Simulation summary

β-Si₃N₄(0001) carrying 6.0 nm⁻² NH₂ and 6.0 nm⁻² NH, NH₂-to-Cl exchanged at 6.0 nm⁻², one impact of a neutral 50 eV Ar atom, normal incidence, impact parameter 0.08 Å to H (0.7 Å above the top) and 0.49 Å to N (0.1 Å below the top), slab at 0 K, at the instant of peak force on the projectile; r2SCAN+rVV10 on r2SCAN geometries (remark: not checked against measurements; one trajectory, not a mean); potential energy (relative to the slab at rest and the projectile far away) 18.11 eV
initially bare Si(100), with buckled dimers (p(2×2)), after adding 13.5 F per nm², one impact of a neutral 25 eV Xe atom, incident along the normal, aimed at a point 0.1 Å from the highest Si atom, on a line that passes 1.30 Å from F 0.8 Å above the top and 1.50 Å from F 0.6 Å above the top, slab at 0 K, at the moment of the greatest force on the projectile; RPBE on r2SCAN geometries (remark: not checked against measurements; one trajectory, not a mean); potential energy (relative to the slab at rest and the projectile far away) 9.38 eV
F-bearing amorphous Al₂O₃, rearranged, one impact of a neutral 35 eV Ar atom, incident along the surface normal, impact point 0.1 Å from the centre of the widest gap among the topmost atoms, path 0.39 Å from Al at 1.4 Å below the top and 1.55 Å from O at 0.9 Å below the top, substrate at 0 K, snapshot at maximum force on the projectile; RPBE on r2SCAN geometries (remark: not checked against measurements; one trajectory, not a mean; a learned potential made the glass); potential energy (relative to the slab at rest and the projectile far away) 19.30 eV
Mo(110) without adsorbates, one impact of a neutral 25 eV Kr atom, normal incidence, aimed 0.1 Å from the topmost Mo atom, impact parameters 0.10 Å to top-layer Mo and 1.47 Å to Mo lying 2.1 Å below the top, slab temperature 0 K, at maximum force on the projectile; RPBE on r2SCAN geometries (remark: not checked against measurements; one trajectory, not a mean); potential energy (relative to the slab at rest and the projectile far away) 15.40 eV
Cu(111) without adsorbates, one impact of a neutral 35 eV Ar atom, incidence angle 0° from the normal, aiming point displaced 0.1 Å from the centre of the widest gap between the outermost atoms, closest approach of the incident line 1.36 Å to one topmost Cu and 1.47 Å to another, substrate temperature 0 K, at the moment of largest force on the projectile; DFT (r2SCAN) (remark: not checked against measurements; one trajectory, not a mean); potential energy (relative to the slab at rest and the projectile far away) 16.64 eV